Calculated properties

Task: estimate the DFT-r2SCAN result for Ta5Mn2 (C2/m).
Answer: mean distance between the manganese site and the 8 closest atoms 2.679 Å